Calculated properties

At the RPBE ΔSCF on r2SCAN+rVV10 geometries level, a surface Ti atom (bonded to 8 Si, and to N of the adsorbate; 0.2 Å above the adsorbate-free surface's top heavy atom; one of 3 alike) beside reacted Ta(NMe2)5 (split into C8H24N4Ta (on Si and Ti) and C2H6N (on Ti)) on clean C54 TiSi$_{2}$(001) surface (surface concentration Γ = 0.64 nm⁻²) (remark: its lab check passed, but had no case like this; the thin slab distorts; the surface is metastable, as it has a lower form; its calibration, in a metal, may not carry over; other products may be lower) shows a core-level Ti 2p3/2 binding energy (from the Fermi level, calibrated to one measured line) of 454.22 eV.
According to RPBE ΔSCF on r2SCAN+rVV10 geometries, a surface Ti atom (bonded to 5 N, and to N of the adsorbate; 0.1 Å below the adsorbate-free surface's top heavy atom) beside intact adsorbed N2 on clean TiN(100) slab (surface concentration Γ = 0.86 nm⁻²) (remark: its lab check passed, but had no case like this; its calibration, in a metal, may not carry over) has a core-level Ti 2p3/2 binding energy (from the Fermi level, calibrated to one measured line) of 454.69 eV.